First-principles data

r2SCAN meta-GGA gives Ni1 O1 Ti3 (space group No. 63) a wavelength (dip in reflectance) of 470 nm and a reflectance (dip in reflectance) of 47 %.

r2SCAN meta-GGA gives Al1 Bi2 Hf6 (space group No. 189) an interband ε2 (0.5 eV) of 23, an interband ε2 (0.75 eV) of 27, an interband ε2 (1 eV) of 35, an interband ε2 (1.25 eV) of 35, an interband ε2 (1.5 eV) of 27 and an interband ε2 (2 eV) of 26.

r2SCAN meta-GGA gives La2FeNiSi4 (space group Amm2) a bulk modulus of 104 GPa.

r²SCAN+rVV10 gives Cu1 Rb3 Se2 (space group No. 167) a bulk over shear modulus of 3.24, a longitudinal sound speed of 2.71 km/s, a transverse sound speed of 1.27 km/s, a mean sound speed of 1.43 km/s, a Debye temperature of 127 K and a minimum lattice thermal conductivity of 0.26 W/(m K).

r2SCAN meta-GGA gives Au1 B1 Ni3 Y1 (space group No. 191) a states at Fermi level with spin-orbit coupling of 0.45 per eV per atom.

r2SCAN meta-GGA predicts that Gd3CdAlS7 (space group P63) has a distance to the next valence band of its spin of 0.00 eV.

r²SCAN+rVV10 predicts that C6H13N3O2S (space group P-1) has a mean Bader charge (C) of 0.56 e, a mean Bader charge (H) of 0.15 e, a mean Bader charge (O) of -1.31 e, a mean Bader charge (N) of -1.32 e and a mean Bader charge (S) of 1.30 e.

r²SCAN+U shifted to the HSE06 gap gives As1 Fe1 O5 Zn1 (space group No. 19) a refractive index at 589 nm (along a) of 2.02, a refractive index at 589 nm (along b) of 1.90 and a refractive index at 589 nm (along c) of 1.95.

r²SCAN+U gives Ba4 Co2 Mo1 Nb1 O12 (space group No. 65) an energy above hull of 19 meV/atom and a density of 6.54 g/cm³.

r²SCAN+rVV10 shifted to the HSE06 gap predicts that C9H4N2O4Pb (space group P21/c) has a refractive index at long wavelengths of 1.97, an electronic permittivity of 3.89, a refractive index at 589 nm of 2.04, a birefringence at long wavelengths of 0.401, a birefringence at 589 nm of 0.472 and a Abbe number of 19.

r2SCAN meta-GGA gives MgZrNi2Bi2 (space group I-42d) a shear modulus of 57.2 GPa, a Young's modulus of 144 GPa, a Poisson ratio of 0.25, a density of 8.99 g/cm³, a hydrostatic bulk modulus of 97.7 GPa and a universal anisotropy index of 0.05.

r2SCAN meta-GGA gives Ir1 Zn4 Zr5 (space group No. 123) a mean Bader charge (Zr) of 1.25 e, a mean Bader charge (Ir) of -1.95 e and a mean Bader charge (Zn) of -1.07 e.

r2SCAN meta-GGA gives Cu3 Ga1 Ni1 (space group No. 63) a width of hyperbolic range of 0.00 eV and a mean interband ε2 from 800 to 2500 nm of 34.

HSE06 hybrid DFT gives ordered YSb0.2As0.8 (space group No. 87) a calculated band gap with spin-orbit coupling of 0.00 eV.

r2SCAN meta-GGA gives Mo2 Rh1 (space group No. 139) a field gradient Vzz (Mo) of -3.18 ×10²¹ V/m², a field gradient's asymmetry (Mo) of 0.00, a quadrupole coupling size (Mo) of 1.69 MHz, a highest NQR line (Mo) of 0.508 MHz, a field gradient Vzz (Rh) of -0.64 ×10²¹ V/m² and a field gradient's asymmetry (Rh) of 0.00.

r2SCAN meta-GGA predicts that Pa2FePt3Si4 (space group P-4m2) has a resistivity times mean free path along worst axis of 51.2 ×10⁻¹⁶ Ω m².

r²SCAN+rVV10 gives Br5 Cd1 K1 Sn1 (space group No. 15) a field gradient Vzz (K) of 1.75 ×10²¹ V/m², a field gradient's asymmetry (K) of 0.04, a quadrupole coupling size (K) of 2.55 MHz, a highest NQR line (K) of 1.28 MHz, a field gradient Vzz (Cd) of -3.63 ×10²¹ V/m² and a field gradient's asymmetry (Cd) of 0.71.

r2SCAN meta-GGA gives Co4 Nb1 Ti1 (space group No. 216) an elastic constant (C11) of 261 GPa, an elastic constant (C12) of 165 GPa and an elastic constant (C44) of 110 GPa.

r²SCAN+rVV10 gives Se4 Si1 Sr2 (space group No. 40) a shear modulus of 18.4 GPa, a Young's modulus of 47.0 GPa, a Poisson ratio of 0.28, a density of 4.36 g/cm³, a hydrostatic bulk modulus of 34.2 GPa and a universal anisotropy index of 0.14.

r2SCAN meta-GGA predicts that F1 H1 Sr2 Te1 (space group No. 119) has a nearest neighbours (Sr–F) of 2.48 Å, a nearest neighbours (Sr–H) of 2.48 Å and a nearest neighbours (Sr–Te) of 3.52 Å.

r²SCAN+U gives clinopyroxene NaCrGe2O6 a hole mass (along b) of 4.0 m_e, a hole mass (at 23° from the normal to the ab plane) of 9.7 m_e and a hole mass (along [10−1]) of 13 m_e.

r²SCAN with spin–orbit coupling predicts that Ga3 Mn1 Y2 (space group No. 194) has a magnetic anisotropy constant of 0.16 MJ/m³, a magnetic anisotropy energy of 0.12 meV per magnetic atom, a magnetic anisotropy field of 1.2 T, a magnetic hardness parameter of 1.29, a bound on the energy product of 24 kJ/m³ and a spin magnetisation of 0.35 T.

r²SCAN+rVV10 predicts that Cs2 Pd1 Po2 (space group No. 71) has a volume of 40.2 Å³ per atom.

r2SCAN meta-GGA gives Nb1 Ni6 Zn1 (space group No. 123) a log moment slope with log volume of 1.45 and a hydrostatic bulk modulus of 212 GPa.